Calculated properties

AlGaSb2 (space group P3m1)
functional: HSE06@PBE
computed band gap: 0.8 eV

hexagonal WS₂ (space group P6₃/mmc, No. 194)
functional: GFN1-xTB (tight binding)
shear modulus (Hill average): 36.82 GPa
Young's modulus (Hill average): 92.52 GPa
elastic constant C11: 204.7 GPa
elastic constant C12: 40.03 GPa
elastic constant C13: 15.20 GPa
observed: WS2 (P63/mmc): Young's modulus 302.4 GPa (monolayer)

Ta2NbN3 (space group P-6m2)
functional: DFT (r2SCAN)
density of states within about 0.4 eV of the Fermi level: 0.061 states/eV per atom

monoclinic ordered Mg₀.₅Zn₀.₅H₂O₂ (space group P2/m, No. 10)
functional: r2SCAN+D3(BJ)
computed smallest direct gap: 3.826 eV

monoclinic ordered MoSe₁.₇₅Te₀.₂₅ (space group Pm, No. 6), +4.5% (001) biaxial strain
functional: r2SCAN+rVV10
electron effective mass: 0.64 m_e

NiSi (space group Pmmn), +3.6% biaxial strain in the (001) plane
functional: PW91
computed band gap: 0.0 eV
observed: unstrained NiSi (Pnma): band gap 0 eV (metallic, no gap)

CoMnO3 (space group R-3), +0.8% biaxial strain in the (0001) plane
functional: DFT (PBEsol)
remark: not the ground state
magnetic moment: 1.2 μB/atom
observed: unstrained CoMnO3 (ilmenite, R-3): saturation moment per atom 0.14 μB (approximate, per formula unit)

GeZrO4 (space group Cmmm), +2% uniaxial strain along [010]
functional: DFT (PBEsol)
static dielectric constant: 28

trigonal ordered Ga₀.₇₅Al₀.₂₅N (space group P3m1, No. 156)
functional: PET-OMat-S (machine-learned potential)
volume: 11 Å³/atom

cubic CuTi₃ (space group Pm3̄n, No. 223)
functional: PET-OMat-S (machine-learned potential)
longitudinal speed of sound in a polycrystal: 5.964 km/s
transverse speed of sound in a polycrystal: 3.334 km/s
elastic Debye temperature: 442.7 K

hexagonal VPt₂Co₂Ge (space group P6̄m2, No. 187)
functional: MACE-MPA-0 (machine-learned potential)
formation energy: -0.2 eV/atom

PbFCl (space group P63/mmc), +0.5% uniaxial strain along [0001]
functional: DFT (PBE)
hole mass (harmonic mean over directions): 1.071 m_e
energy relative to the unstrained cell: 0.038 meV/atom
uniaxial stress, positive in tension: 0.177 GPa

rhombohedral Cu₄NiCo (space group R3̄m, No. 166)
functional: WC
magnetic moment: 0.3 μB/atom

rhombohedral ordered ZrS₁.₇₅Se₀.₂₅ (space group R3m, No. 160)
functional: DFT (PBE)
electron effective mass: 0.29 m_e

orthorhombic Ti₂ZrBa₃O₉ (space group Pmm2, No. 25), applied [100]–[010] shear of +2.25%
functional: DFT (r2SCAN)
remark: doubtful: the cell may not be fully relaxed
hole mass (harmonic mean over directions): 1.347 m_e
energy relative to the unstrained cell: 2.388 meV/atom
shear stress: 2.503 GPa

monoclinic TiSiO₄ (space group C2, No. 5)
functional: PW91
electron effective mass: 2.25 m_e